First-principles data

## Ti5Pd in Cmmm, (100) facet, 6.6 Å thick film
HSE06 results
WF: 4.27 eV

## Y5Zn in P4/mmm, (101) facet, 10.2 Å thick film
r2SCAN results
WF: 3.03 eV

## PtNi3Cu2Al4 in P3m1, (11-20) facet, 8.0 Å thick film
LDA results
WF: 4.69 eV

## V4Mo3 in R-3m, (0001) facet, 18.6 Å thick film
r2SCAN results
WF: 3.86 eV

## Zr3Au2In in P4/mmm, (110) facet, 8.7 Å thick film
HSE06 results
WF: 3.88 eV

## Hf2TaNbGe2 in Immm, (100) facet, 3.8 Å thick film
HSE06 results
WF: 3.89 eV

## RuFeP4 in P2/m, (110) surface, 4.9 Å film
r²SCAN+rVV10 results
remark: doubtful
WF: 4.58 eV

## Ti3Mo2Pt in Cmmm, (010) facet, 6.6 Å thick film
r²SCAN+SOC results
WF: 4.36 eV

## Ca2Sc2Sb2P in I4/mmm, (100) surface, 9.7 Å film
PBEsol results
WF: 3.17 eV

## V3Mo in Immm, (010) facet, 12.8 Å thick film
PBEsol results
WF: 4.82 eV

## HfZr4C4 in I4/m, (101) surface, 11.8 Å film
PBEsol results
WF: 2.86 eV

## TaWS3Se in Pm, 2D form, 3L
LDA results
remark: doubtful
WF: 5.83 eV

## La5RuTe4 in I4/m, (001) facet, 6.4 Å thick film
r2SCAN results
WF: 3.06 eV

## LaAg3Al in I4mm, (100) facet, 4.3 Å thick film
r2SCAN results
WF: 3.70 eV

## RhNiCuZn in F-43m, (110) facet, 10.2 Å thick film
r2SCAN results
remark: doubtful: the cells may be in different spin or electronic states, so their differences needn't come from the stated change
WF: 4.91 eV

## Ti3C2N in Immm, (010) facet, 6.4 Å thick film
HSE06 results
WF: 3.63 eV